DFT-PBEsol gives orthorhombic Cd4SnTe5 [Imm2] (remark: doubtful) a mean electronic dielectric constant ε∞ of 9.578 and an isotropically averaged refractive index n(λ → ∞) of 3.095.
DFT-r2SCAN gives cubic SrPbAlNbO6 [F-43m] (remark: doubtful) an electron effective mass of 1.11 m_0.
r²SCAN50 gives GaAl4P2As3 [Imm2] a theoretical smallest valence-to-conduction band gap at the same k-point of 4.359 eV.
r²SCAN+rVV10 predicts that MoVSe2Te2 [P3m1] has a net magnetic moment μ of 0.17 μB/atom.
DFT-r2SCAN predicts that Ba2NF [R-3m] (at 6 GPa) has a volumetric change of -8.809 %.
HSE12 gives monoclinic NiV2Te4 [C2/m] a DOS near EF (about ±0.2 eV) of 0.304 states/eV per atom.
MACE-MPA-0 (machine-learned potential) gives monoclinic Na2YScSe2S2 [P2/m] an atomic volume of 23.5 A^3/atom.
DFT-r2SCAN gives MgZnO2 [Pmn21] (+0.8% biaxial strain in the (001) plane) a maximum first-shell bond length around magnesium of 1.990 Å and an out-of-plane strain normal to (001) of -1.224 %.
SOGGA11 predicts that V3B4 [Immm] (-1% uniaxial strain along [100]) has a DOS near EF (about ±0.2 eV) of 0.471 states/eV per atom, a strain energy Es of 1.606 meV per atom and a σ (uniaxial, tension positive) of -5.398 GPa.
vdW-DF3-opt2 predicts that monoclinic RhAlBr6 [C2] (remark: doubtful) has an electron effective mass of 2.46 m_0.
DFT-r2SCAN predicts that tetragonal Ti2Al [I4/mmm] has a bulk resistivity × MFP, basal plane of 11.28 10⁻¹⁶ Ω m² and a ρ0λ along c of 75.65 10⁻¹⁶ Ω m².
MACE-MPA-0 (machine-learned potential) predicts that tetragonal Ca4AsSeSCl [I-4m2] has a transverse wave speed cT in a polycrystalline solid of 3.155 km s⁻¹ and a Debye temperature (elastic) of 352.7 K.